crystal; case; theory; remark; result
amorphous In-Ga-Zn oxide (In:Ga:Zn = 1:2:1); "Ga atom (bonded to 5 O; 2.72 Å from the defect) at an O vacancy holding two H (charge +2; as one H on metal and a hydroxyl; the missing O was bonded to 1 In, 2 Ga and 1 Zn; nearest metals Zn at 1.8 Å, In at 2.0 Å, Ga at 2.4 Å, Ga at 2.8 Å and Ga at 3.2 Å)"; HSE06 on r2SCAN geometries; "such values missed their lab check; a learned potential made the glass; includes a lasting rearrangement of the glass"; quadrupole interaction constant C_Q of the ⁷¹Ga nucleus 16.4 MHz
clean silicon (001) surface with a 2×1 reconstruction; "reaction SiH3CH3(g) → SiH3* + CH3* (dissociative adsorption; the two halves go to the two atoms of one dimer) at whichever two nearby dimer atoms give the lowest path (bare Si and bare Si), surface cell area 2.36 nm²"; r2SCAN+rVV10; -; "zero-point vibrational energy (ZPVE) correction to the barrier height, measured from the adsorbed state -0.03 eV; zero-point vibrational contribution to the energy of the activated complex, relative to the separated reactants 0.00 eV; zero-point vibrational contribution to ΔE_ads in the pre-reaction state 0.03 eV; ZPE correction to the reaction energy, separated reactants → product 0.03 eV"
adsorbate-free Ru(0001); "C atom (in C2H5; bonded to 2 H and C, and to 3 Ru of the surface; one of 2 alike) of the adsorbed product of the step ZnEt* → Zn* + Et* (earlier: ZnEt2 dissociates at its bond to Et), 0.99 nm⁻² coverage"; r2SCAN ΔSCF on r2SCAN+rVV10 geometries; "not checked against measurements; the product may have lower forms"; "C 1s XPS chemical shift from C bound to 3 H and one C in gas-phase Zn(C2H5)2, with the work function of the surface before adsorption added -0.89 eV; initial-state part of the C 1s shift (relative to C bonded to 3 H and C in gaseous ZnEt2, after adding the adsorbate-free surface's work function) 2.85 eV; final-state (screening) part of the C 1s shift (relative to C bonded to 3 H and C in gaseous ZnEt2, after adding the adsorbate-free surface's work function) -3.74 eV"
low-density a-InGaZnO₄ (ρ = 4.75 g/cm³); "O atom (bonded to 2 Ga and 1 Zn; 2.91 Å from the defect) at an O vacancy holding one H (charge -1; as H on metal; the missing O was bonded to 2 In and 1 Ga; nearest metals Ga at 1.7 Å, In at 1.9 Å, Ga at 3.3 Å, Zn at 3.6 Å and In at 3.7 Å)"; r2SCAN; "such values missed their lab check; a learned potential made the glass; it may ionize in a larger cell; metals trap two of the electrons, and in HSE06 such forms are almost never as stable as charge +1; the sign means little, as η is near 1"; "oxygen-17 quadrupolar coupling C_Q -4.73 MHz; electric field gradient asymmetry parameter 0.95"
gas-phase dissociative ionization e⁻ + GaMe2(CF3) → GaMe2⁺ + CF3 + 2 e⁻; -; CCSD(T)//ωB97X-D3(BJ); not checked against measurements; reaction threshold energy from thermochemistry at 0 K 9.32 eV
butanal adsorbed on amorphous SiO2 with 4.1 Si-CH3 per nm²; molecularly adsorbed at 0.69 per nm²; r2SCAN+rVV10; "one small patch, and a learned potential made the glass; at best metastable, as a reacted form is lower in r2SCAN+rVV10"; "surface deformation energy 0.02 eV; distortion energy of the adsorbate, E_dist,ads 0.02 eV; E_int between the deformed adsorbate and surface -0.59 eV; nonlocal dispersion contribution to the adsorption energy -0.36 eV"
4H-SiC (P63mc) with Te on 0.781% of the Si sites (3.8×10²⁰ cm⁻³); periodic array of neutral dopants, site beside 4 C (hexagonal), at the undoped r2SCAN lattice, site symmetry 3m, no spin-orbit coupling; TASK on r2SCAN geometries; "not checked against measurements; another form is close in energy, and other methods may prefer it"; "calculated average position of the impurity-derived gap band with respect to the valence band top 1.99 eV; calculated E_min − E_VBM for the impurity band in the gap 1.74 eV; calculated upper limit of the impurity-induced band of gap states above the valence band maximum (VBM) 2.12 eV; filling fraction of the dopant-induced band in the gap 100 %; Te-projected weight of the in-gap impurity band 33 %; fraction of the in-gap impurity band localized on the nearest neighbors of Te 33 %"
clean Si(001)-2×1, with one C atom in the nearest like top site that isn't bonded to the site; reaction Si2H6(g) → Si2H5* + H* (dissociative adsorption) at the two atoms of one dimer (bare Si and bare Si), 2.36 nm² cell; r2SCAN+rVV10; -; "r(Si-Si), bond formed, in the product geometry 2.34 angstrom; d_H-Si (new bond, final state) 1.49 angstrom"